{"formula": "NaHf2N3", "sg": "P-3m1", "xc": "PBE", "ρ [g/cm^3]": 9.10, "E_hull (compound itself excluded from the hull) [meV per atom]": -166, "cohesive energy of the solid [eV/atom]": 6.36}
{"formula": "cubic Ra2CmNbO6", "sg": "Fm-3m, #225", "xc": "r²SCAN", "ρ [g/cm^3]": 9.08, "E_hull (compound itself excluded from the hull) [meV per atom]": -53, "cohesive energy of the solid [eV/atom]": 6.23}
{"formula": "tetragonal AcSbO", "sg": "P4/nmm, #129", "case": "treated as non-magnetic", "xc": "r²SCAN", "ρ [g/cm^3]": 8.47, "cohesive energy of the solid [eV/atom]": 5.09, "density of states at the Fermi energy [per eV per atom]": 0.088}
{"formula": "HoCoGa5", "sg": "P4/mmm", "xc": "PBE", "ρ [g/cm^3]": 7.85, "E_hull (compound itself excluded from the hull) [meV per atom]": -8, "density of states at the Fermi energy [per eV per atom]": 0.30}